Q: What does PBE+D3(BJ) give for TiF2Br2 (space group Cmmm, no. 65)?
A: The volume is 25 Å³ per atom.

Task: estimate the rev-vdW-DF2 result for WOSe (space group P-6m2, no. 187).
Answer: volume 16 Å³ per atom